DFT results

When cleavage fracture on a (111) plane decorated with P_Si substitutional defects in cobalt disilicide (CoSi₂) in Fm3̄m (fluorite (C1) structure, 2.05 P atoms/nm², i.e. 1 per 4 primitive cells of the cleavage plane, no net charge in the cell, fracture between atomic planes separated by 1.53 Å, both surfaces terminated by Si) is calculated with r²SCAN, the rigid decohesion energy at an opening of 2.2 Å is 3.019 J m⁻² and the decohesion energy for complete rigid separation is 3.173 J m⁻². We ran r²SCAN on cleavage along the (0001) plane of niobium disilicide (NbSi₂) in P6₂22 (C40-type, cleavage between two mixed Nb–Si planes spaced 2.19 Å apart) (remark: r2SCAN probably overstates the clean faces' magnetism) and found that its rigid decohesion energy at an opening of 1.05 Å is 3.119 J m⁻², its rigid decohesion energy at an opening of 1.4 Å is 3.883 J m⁻², its rigid decohesion energy at an opening of 1.9 Å is 4.480 J m⁻², its rigid decohesion energy at an opening of 2.6 Å is 4.758 J m⁻², its rigid decohesion energy at an opening of 3.6 Å is 4.869 J m⁻² and its decohesion energy for complete rigid separation is 4.914 J m⁻². We ran r²SCAN on cleavage through a sheet of Rh on Cu sites in the (100) plane of Cu in Fm-3m (3.92 Rh per nm² or 1 per 4 primitive cells of the plane, neutral cell, cut between atomic planes 1.79 Å apart) and found that its rigid decohesion energy at an opening of 2.2 Å is 3.411 J m⁻² and its decohesion energy for complete rigid separation is 3.754 J m⁻². We ran r²SCAN on decohesion at a (100) layer of interstitial boron atoms in molybdenum (Mo) in Im3̄m (B areal density 2.52 nm⁻², i.e. 1 per 4 in-plane primitive cells, uncharged cell, interlayer spacing 1.58 Å at the cut) (remark: r2SCAN probably overstates the clean faces' magnetism) and found that its rigid decohesion energy at an opening of 0.25 Å is 0.445 J m⁻², its rigid decohesion energy at an opening of 0.45 Å is 1.157 J m⁻², its rigid decohesion energy at an opening of 0.59 Å is 1.714 J m⁻², its rigid decohesion energy at an opening of 0.65 Å is 1.956 J m⁻², its rigid decohesion energy at an opening of 0.9 Å is 2.921 J m⁻² and its rigid decohesion energy at an opening of 1.4 Å is 4.481 J m⁻².